compound; symmetry; case; theory; remark; result
AlHf4P (100); I422, No. 97; 6.5-Å-thick slab; hybrid DFT (HSE06); -; calculated VBM–CBM gap 0.00 eV
MgC2; P42/mnm; Nb substituting for Mg, 1 in 16; MACE-MPA-0 (machine-learned potential); -; ΔE_sub 1.02 eV
BiSbTe3; R3m, No. 160; atomically thin sheet, 2 ML; r2SCAN+D3(BJ); doubtful; VBM depth below vacuum 5.00 eV
Al2InP2Sb; Cm, No. 8; P-site Se (SeP) (next to 2 Al and 2 In), x_Se = 8.33%; DFT (r2SCAN); -; "lattice parameter a 13.58 Å; lattice constant b 4.158 Å; unit-cell edge length c 5.851 Å; average distance from the impurity site to the 4 nearest atoms 2.634 Å; atomic volume change ΔΩ/Ω0 0.690 %"
HfZrNb2Sn2; I4mm; Ga substituting for Sn (next to 4 Hf, 4 Nb and 1 Zr), 1 in 10; DFT (r2SCAN); -; ΔE_sub -0.20 eV
Co4Cr3Ge4Mn; C2/m, No. 12; -; PET-OMat-S (machine-learned potential); -; incompressibility 168 GPa
CrIrTiZn (110); F-43m, No. 216; 8.5-Å-thick slab; DFT (r2SCAN); doubtful; surface formation energy 2.35 J m⁻²
AlGa2Pd2 (0001); P-3m1, No. 164; 10.3-Å-thick slab; DFT (r2SCAN); -; surface formation energy 1.28 J m⁻²
Sc3PtGa5; P-62m; (10-10) surface, 5.7 Å film; r2SCAN+SOC; -; WF 3.85 eV
CMgY3; Pm-3m, No. 221; -; HSEsol; -; density of states within about 0.4 eV of the Fermi energy 0.759 states/eV per atom
Ag2I6Tc; R-3, No. 148; Tc-site Re (ReTc), 1 of 4 replaced; hybrid DFT (HSE06); doubtful: the cells may be in different spin or electronic states, so their differences needn't come from the stated change; M_tot per cell 6 Bohr magnetons
Ag3Se3Sn; R-3, No. 148; Sn-site Ga (GaSn), 1 of 4 replaced; DFT (r2SCAN); -; ΔE_sub 0.01 eV
B4PAsSb2; Pmm2; -; hybrid DFT (HSE06); -; "calculated widest DOS gap near the Fermi level EF 0.889 eV; calculated gap between the highest occupied and lowest unoccupied levels 0.889 eV"
RbSr2TaO5; Immm; -; SevenNet-0 (machine-learned potential); without LO-TO splitting; highest optical phonon frequency at Γ 672 1/cm
Cl6LiRb2V; R-3m, No. 166; Rb-site Cs (Cs_Rb) (site 1 of 2), 1 of 8 replaced; DFT-PBEsol; -; "density of states within about 0.4 eV of the Fermi energy 0.403 states/eV per atom; spin polarisation in the vicinity of the Fermi level 100 %; M_tot per cell 8 Bohr magnetons; maximum local spin moment 1.809 Bohr magnetons"
BRh2; -; (001)-oriented film, t ≈ 8 Å, outermost Rh atoms replaced with Au; optB88-vdW; -; WF 5.41 eV
MgSrZn; P-6m2, No. 187; -; HISS; -; density of states within about 0.4 eV of the Fermi energy 0.623 states/eV per atom
IrTa (001); Pmma, No. 51; 4.8-Å-thick slab; PET-OMAD-S (machine-learned potential); -; surface formation energy 2.38 J m⁻²
Ta4AlGe; P4/mcc; Nb substituting for Ta, 1 in 16; optPBE-vdW; -; density of states within about 0.4 eV of the Fermi energy 0.623 states/eV per atom
Cu2FePt3 (010); Cmmm, No. 65; 11.7-Å-thick slab; DFT (r2SCAN); -; magnetic moment per atom 0.73 μ_B/atom
Ba2O6UZn; Fm-3m, No. 225; Ba-site Sr (SrBa), 1 of 8 replaced; PBEsol+SOC; -; ΔE_sub 0.31 eV
MnAu2Ag; I-4m2; (100) surface, 4.0 Å film; hybrid DFT (HSE06); -; WF 4.44 eV
AgCa2Ga6Sn; P-4m2, No. 115; neutral Ga self-interstitial (Ga_i), 30-atom simulation cell; TASK; -; density of states within about 0.4 eV of the Fermi energy 0.267 states/eV per atom
Fe2ZnAl; P4/mmm; neutral Zn vacancy, 32-atom cell, from the pure elements; hybrid DFT (HSE06); doubtful: it includes the strain energy of another functional's geometry; defect formation energy 1.36 eV